formula; system; theory; remark; static isotropic electronic polarizability α_iso [Å³]
gaseous Ta(NEt)Br3; name: tribromo(ethylimido)tantalum; ωB97M-V without VV10//ωB97X-D3(BJ); not checked against measurements; 20.8
gaseous OsO2F; name: fluorodioxoosmium; ωB97M-V without VV10//ωB97X-D3(BJ); not checked against measurements; 6.25
gaseous NMe2; name: dimethylaminyl radical; ωB97M-V without VV10//ωB97X-D3(BJ); not checked against measurements; 5.52
gaseous Zr(CF3)Cl3; name: trichloro(trifluoromethyl)zirconium; ωB97M-V without VV10//ωB97X-D3(BJ); not checked against measurements; 14.6
gaseous GeHF2; name: difluorogermyl radical; ωB97M-V without VV10//ωB97X-D3(BJ); not checked against measurements; 4.68
gaseous Ir(iPr-amd)(CO)2; name: dicarbonyl(N,N'-diisopropylacetamidinato)iridium; ωB97M-V without VV10//ωB97X-D3(BJ); not checked against measurements; 26.8
gaseous Mo(PF3)3; name: tris(trifluorophosphine)molybdenum; ωB97M-V without VV10//ωB97X-D3(BJ); not checked against measurements; 16.3
gaseous ZrF4(NMe3); name: tetrafluoro(trimethylamine)zirconium; ωB97M-V without VV10//ωB97X-D3(BJ); not checked against measurements; 12.3
gaseous ZnMe(tBu); name: (tert-butyl)(methyl)zinc; ωB97M-V without VV10//ωB97X-D3(BJ); not checked against measurements; 13.7
gaseous SnFBr; name: bromofluorotin; ωB97M-V without VV10//ωB97X-D3(BJ); not checked against measurements; 9.30
gaseous RhO(OH); name: hydroxooxorhodium; ωB97M-V without VV10//ωB97X-D3(BJ); not checked against measurements; 6.45
gaseous GeF4(NCMe); name: (acetonitrile)tetrafluorogermanium; ωB97M-V without VV10//ωB97X-D3(BJ); not checked against measurements; 8.64
gaseous IrMeF2; name: difluoro(methyl)iridium; ωB97M-V without VV10//ωB97X-D3(BJ); not checked against measurements; 7.69
gaseous VCp2; name: bis(cyclopentadienyl)vanadium; ωB97M-V without VV10//ωB97X-D3(BJ); not checked against measurements; 19.0
gaseous YI; name: yttrium monoiodide; ωB97M-V without VV10//ωB97X-D3(BJ); not checked against measurements; 22.4
gaseous SiMe2(OH)2; name: dihydroxydimethylsilane; ωB97M-V without VV10//ωB97X-D3(BJ); not checked against measurements; 8.72
gaseous Mn2(CO)10; name: dimanganese decacarbonyl; ωB97M-V without VV10//ωB97X-D3(BJ); not checked against measurements; 30.8
gaseous SnCp(OH); name: (cyclopentadienyl)(hydroxo)tin; ωB97M-V without VV10//ωB97X-D3(BJ); not checked against measurements; 15.4
gaseous Fe(iPr-amd); name: (N,N'-diisopropylacetamidinato)iron; ωB97M-V without VV10//ωB97X-D3(BJ); "not checked against measurements; a ground state's spin is unsure"; 24.3
gaseous LaCl3(NHMe2); name: trichloro(dimethylamine)lanthanum; ωB97M-V without VV10//ωB97X-D3(BJ); not checked against measurements; 18.1
gaseous AlMe2(OH); name: hydroxodimethylaluminium; ωB97M-V without VV10//ωB97X-D3(BJ); not checked against measurements; 8.29
gaseous MoCp(CO)(NO); name: carbonyl(cyclopentadienyl)(nitrosyl)molybdenum; ωB97M-V without VV10//ωB97X-D3(BJ); not checked against measurements; 18.5
gaseous W(vinyl)Cl5; name: pentachloro(vinyl)tungsten; ωB97M-V without VV10//ωB97X-D3(BJ); not checked against measurements; 23.0
gaseous Cr(OH); name: hydroxochromium; ωB97M-V without VV10//ωB97X-D3(BJ); not checked against measurements; 8.81
gaseous Fe(CO)4; name: tetracarbonyliron; ωB97M-V without VV10//ωB97X-D3(BJ); "not checked against measurements; a ground state's spin is unsure"; 14.2
gaseous MoHF4; name: tetrafluorohydridomolybdenum; ωB97M-V without VV10//ωB97X-D3(BJ); not checked against measurements; 6.43
gaseous MoO2Me; name: methyldioxomolybdenum; ωB97M-V without VV10//ωB97X-D3(BJ); not checked against measurements; 8.95
gaseous Ti(NH2); name: amidotitanium; ωB97M-V without VV10//ωB97X-D3(BJ); not checked against measurements; 16.2
gaseous ZnMe(SiMe3); name: methyl(trimethylsilyl)zinc; ωB97M-V without VV10//ωB97X-D3(BJ); not checked against measurements; 16.3
gaseous Ni(EtCp); name: (ethylcyclopentadienyl)nickel; ωB97M-V without VV10//ωB97X-D3(BJ); not checked against measurements; 15.3
gaseous CHF2; name: difluoromethyl radical; ωB97M-V without VV10//ωB97X-D3(BJ); not checked against measurements; 2.56
gaseous Zn(SiH3); name: (silyl)zinc; ωB97M-V without VV10//ωB97X-D3(BJ); not checked against measurements; 11.4